Calculated properties

[HSE] Yb2Co3NiSi4 (space group C222): near-Fermi-level density of states (DOS, window half-width ≈ 0.2 eV) = 0.304 states/eV per atom
[WC] Ni3TiSiGe (space group P-6m2, No. 187): near-Fermi-level density of states (DOS, window half-width ≈ 0.2 eV) = 0.724 states/eV per atom
[AM05] Al2V3C2N3 (space group R3m, No. 160): near-Fermi-level density of states (DOS, window half-width ≈ 0.2 eV) = 0.377 states/eV per atom
[rev-vdW-DF2] ZrSn2S4Te2 (space group P-3m1, No. 164), -0.75% [11-20] uniaxial strain: near-Fermi-level density of states (DOS, window half-width ≈ 0.2 eV) = 0.398 states/eV per atom, strain energy = 0.400 meV atom⁻¹, uniaxial tensile stress (negative in compression) = -0.508 GPa
[HSE] Ga3Ru2Ti3 (space group P-62m, No. 189): near-Fermi-level density of states (DOS, window half-width ≈ 0.2 eV) = 0.505 states/eV per atom
[rev-vdW-DF2] HNiS2 (space group Pmn2_1, No. 31): near-Fermi-level density of states (DOS, window half-width ≈ 0.2 eV) = 0.268 states/eV per atom
[GAM] Pt5PbP (space group P4/mmm): near-Fermi-level density of states (DOS, window half-width ≈ 0.2 eV) = 0.352 states/eV per atom, shear modulus (VRH average) = 54.05 GPa, Young's modulus (Voigt–Reuss–Hill average) = 146.0 GPa, single-crystal elastic constant C11 = 240.0 GPa, single-crystal elastic constant C12 = 194.4 GPa, single-crystal elastic constant C13 = 90.45 GPa
[r²SCAN] Ag2Nb (space group P6/mmm, No. 191), +2.25% shear deformation between [0001] and [1-100]: near-Fermi-level density of states (DOS, window half-width ≈ 0.2 eV) = 0.287 states/eV per atom, average Fermi velocity = 5.169 10⁵ m/s, strain energy = 1.020 meV atom⁻¹, shear component of the stress tensor = 0.855 GPa
[GGA-PBEsol] Rh (space group R-3m, No. 166), P = 3 GPa: near-Fermi-level density of states (DOS, window half-width ≈ 0.2 eV) = 1.462 states/eV per atom, average Fermi velocity = 4.159 10⁵ m/s
[r²SCAN] Ti2WSe6 (space group P-6m2, No. 187): near-Fermi-level density of states (DOS, window half-width ≈ 0.2 eV) = 0.257 states/eV per atom
[LDA] FeCl2F6 (space group R-3, No. 148) (remark: doubtful: the average over energy may be far from the value at the Fermi level itself, and can even change the other way): near-Fermi-level density of states (DOS, window half-width ≈ 0.2 eV) = 0.518 states/eV per atom
[WC] NiPtCo (space group P3m1, No. 156), biaxial ε∥ = +3%, (11-20) plane: near-Fermi-level density of states (DOS, window half-width ≈ 0.2 eV) = 1.221 states/eV per atom, average Fermi velocity = 3.166 10⁵ m/s, spin polarisation near the Fermi level = -70.42 %, largest local spin magnetic moment μ_spin = 1.889 μB
[optB88-vdW] WCo2 (space group C2/m): near-Fermi-level density of states (DOS, window half-width ≈ 0.2 eV) = 1.107 states/eV per atom
[rSCAN] HfTe2 (space group P6_3mc, No. 186): near-Fermi-level density of states (DOS, window half-width ≈ 0.2 eV) = 0.192 states/eV per atom
[r2SCAN+rVV10] Co3PtGe4 (space group C2/m), on the lattice of Co3NiGe4: near-Fermi-level density of states (DOS, window half-width ≈ 0.2 eV) = 0.388 states/eV per atom
[GGA-PBEsol] W2TaHfC4 (space group C2/m, No. 12): near-Fermi-level density of states (DOS, window half-width ≈ 0.2 eV) = 0.230 states/eV per atom
[SG4] Hf3Ge2 (space group P4/mbm, No. 127), biaxial ε∥ = -1.2%, (001) plane: near-Fermi-level density of states (DOS, window half-width ≈ 0.2 eV) = 0.680 states/eV per atom, strain energy = 4.410 meV atom⁻¹, average in-plane stress (tensile positive) = -2.912 GPa
[r²SCAN] CuZn3S4 (space group P-43m, No. 215), +3% [111] uniaxial strain: near-Fermi-level density of states (DOS, window half-width ≈ 0.2 eV) = 0.619 states/eV per atom, strain energy = 5.171 meV atom⁻¹, uniaxial tensile stress (negative in compression) = 3.013 GPa
[r²SCAN] Ru4AgIr2 (space group Imm2, No. 44), P = 4 GPa: near-Fermi-level density of states (DOS, window half-width ≈ 0.2 eV) = 0.942 states/eV per atom
[GGA-PBEsol] Mn2AlGaN (space group P4/mmm), on the lattice of Mn2RuGaN: near-Fermi-level density of states (DOS, window half-width ≈ 0.2 eV) = 0.778 states/eV per atom, spin polarisation near the Fermi level = -20.63 %, largest local spin magnetic moment μ_spin = 1.385 μB, MAE (positive for easy axis) = 0.014 meV atom⁻¹, E_MCA/V (easy axis positive) = 0.199 MJ/m³, mL (most magnetic element) = 0.010 μB
[TASK] Ag3Cu3La2Sr (space group P-62m, No. 189), -1.6% [11-20] uniaxial strain: near-Fermi-level density of states (DOS, window half-width ≈ 0.2 eV) = 0.564 states/eV per atom
[BEEF-vdW] CuV5C2 (space group Immm, No. 71): near-Fermi-level density of states (DOS, window half-width ≈ 0.2 eV) = 0.738 states/eV per atom
[GGA-PBEsol] Cd2BaLi2Ge2 (space group R-3m, No. 166), -1% [1-100] uniaxial strain: near-Fermi-level density of states (DOS, window half-width ≈ 0.2 eV) = 0.272 states/eV per atom, strain energy = 0.595 meV atom⁻¹, uniaxial tensile stress (negative in compression) = -0.834 GPa
[HISS] Ni3V (space group P6_3/mmc, No. 194): near-Fermi-level density of states (DOS, window half-width ≈ 0.2 eV) = 0.501 states/eV per atom
[SOGGA] AuPdTi (space group I4mm, No. 107), ε = -3% along [110], all other strain components zero: near-Fermi-level density of states (DOS, window half-width ≈ 0.2 eV) = 0.488 states/eV per atom, average Fermi velocity = 3.795 10⁵ m/s, strain energy = 16.94 meV atom⁻¹, uniaxial tensile stress (negative in compression) = -11.81 GPa
[r²SCAN] MnP-type PdSi: near-Fermi-level density of states (DOS, window half-width ≈ 0.2 eV) = 0.233 states/eV per atom
[BLYP] Ni7Mo2 (space group C2/m, No. 12): near-Fermi-level density of states (DOS, window half-width ≈ 0.2 eV) = 0.937 states/eV per atom
[rev-vdW-DF2] SnCuNi2 (space group Fm-3m, No. 225), +2% [110] uniaxial strain: near-Fermi-level density of states (DOS, window half-width ≈ 0.2 eV) = 0.549 states/eV per atom, average Fermi velocity = 6.089 10⁵ m/s
[LDA] Cd3Fe4Ge (space group P4/mmm, No. 123), constrained to the Fe4Al3Ge lattice: near-Fermi-level density of states (DOS, window half-width ≈ 0.2 eV) = 0.872 states/eV per atom, spin polarisation near the Fermi level = -54.99 %, largest local spin magnetic moment μ_spin = 1.645 μB
[optPBE-vdW] Mn2Ge (space group P6_3/mmc, No. 194), +2.25% (0001) biaxial strain, out-of-plane dimension fixed: near-Fermi-level density of states (DOS, window half-width ≈ 0.2 eV) = 0.951 states/eV per atom, spin polarisation near the Fermi level = -13.71 %, largest local spin magnetic moment μ_spin = 2.353 μB
[r²SCAN] Co2ReGe (space group Fm-3m, No. 225), constrained to the MnCo2Ge lattice: near-Fermi-level density of states (DOS, window half-width ≈ 0.2 eV) = 0.525 states/eV per atom, average Fermi velocity = 3.914 10⁵ m/s, spin polarisation near the Fermi level = 7.59 %, largest local spin magnetic moment μ_spin = 1.620 μB
[HSE12s] Al5W2Ti (space group P4/mmm, No. 123): near-Fermi-level density of states (DOS, window half-width ≈ 0.2 eV) = 0.338 states/eV per atom